r2SCAN+rVV10 run on molybdenum phosphide (10-10) grown on boron carbide (010) finished: d_min (film–substrate) = 1.83 Å, interface dipole potential = 0.808 eV
r2SCAN+rVV10 run on niobium(100) grown on indium fluoride (11-20) finished: d_min (film–substrate) = 2.06 Å, interface dipole potential = -2.98 eV
r2SCAN+rVV10 run on indium(101) grown on sodium chloride (100) finished: d_min (film–substrate) = 3.36 Å, interface dipole potential = 0.642 eV
r2SCAN+rVV10 run on ruthenium aluminide (110) grown on potassium zinc fluoride (100) finished: d_min (film–substrate) = 1.89 Å, interface dipole potential = 0.170 eV
r2SCAN+rVV10 run on ZrNi3(0001) grown on thorium dioxide (111) finished: d_min (film–substrate) = 2.00 Å, interface dipole potential = 1.60 eV
r2SCAN+rVV10 run on tetragonal molybdenum dioxide (100) grown on aluminum phosphate (10-10) finished: d_min (film–substrate) = 1.77 Å, interface dipole potential = 0.124 eV
r2SCAN+rVV10 run on ruthenium aluminide (100) grown on aluminum nitride (10-10) finished: d_min (film–substrate) = 2.25 Å, interface dipole potential = 0.513 eV
r2SCAN+rVV10 run on antimony(0001) grown on lead sulfide (111) finished: d_min (film–substrate) = 3.44 Å, interface dipole potential = 0.338 eV
r2SCAN+rVV10 run on molybdenum disilicide (001) grown on magnesium oxide (100) finished: d_min (film–substrate) = 1.73 Å, interface dipole potential = 1.58 eV
r2SCAN+rVV10 run on TiAlN2(001) [rock salt (100)] grown on indium fluoride (01-12) finished: d_min (film–substrate) = 1.74 Å, interface dipole potential = -1.50 eV
r2SCAN+rVV10 run on Ag3Sn(001) grown on hexagonal boron nitride (0001) finished: d_min (film–substrate) = 3.38 Å, interface dipole potential = 0.633 eV
r2SCAN+rVV10 run on indium(101) grown on potassium sulfide (111) finished: d_min (film–substrate) = 2.83 Å, interface dipole potential = 2.79 eV
r2SCAN+rVV10 run on ZrRu(100) grown on AlGaN2(010) [wurtzite (10-10)] finished: d_min (film–substrate) = 2.46 Å, interface dipole potential = 0.374 eV
r2SCAN+rVV10 run on CoPt(101) grown on hafnium dodecaboride (111) finished: d_min (film–substrate) = 2.08 Å
r2SCAN+rVV10 run on tantalum nitride (11-20) [P-62m] grown on tetragonal lead titanate (100) finished: d_min (film–substrate) = 2.00 Å, interface dipole potential = 0.821 eV
r2SCAN+rVV10 run on Fddd BaAu2P4(001) on Imma Zn2SnO4(100) [spinel (110)] finished: d_min (film–substrate) = 1.67 Å
r2SCAN+rVV10 run on titanium nitride (100) grown on sodium fluoride (100), lattice match 2 finished: d_min (film–substrate) = 2.61 Å, interface dipole potential = 0.873 eV
r2SCAN+rVV10 run on gold(100) grown on mercuric fluoride (100), lattice match 4 finished: d_min (film–substrate) = 2.20 Å, interface dipole potential = -2.41 eV
r2SCAN+rVV10 run on Cmcm TiSi2(010) on P21/c HfO2(10-1), fit 2 finished: d_min (film–substrate) = 1.88 Å, interface dipole potential = 0.261 eV
r2SCAN+rVV10 run on Fm-3m Co2MnSn(100) on R3m ZrCl2(0001) finished: d_min (film–substrate) = 2.41 Å, interface dipole potential = 0.731 eV
r2SCAN+rVV10 run on P-6m2 NbN(10-11) on P63mc MgTe(10-10) finished: d_min (film–substrate) = 2.45 Å, interface dipole potential = -0.677 eV
r2SCAN+rVV10 run on titanium(10-10) grown on silver gallium telluride (110) finished: d_min (film–substrate) = 2.42 Å, interface dipole potential = -0.540 eV
r2SCAN+rVV10 run on β-MoTe2(001) grown on aluminum nitride (0001)A finished: d_min (film–substrate) = 2.04 Å, interface dipole potential = 0.110 eV
r2SCAN+rVV10 run on Ti5Al2C3(0001) grown on hexagonal gallium nitride (0001)A, lattice match 2 finished: d_min (film–substrate) = 1.97 Å, interface dipole potential = -1.39 eV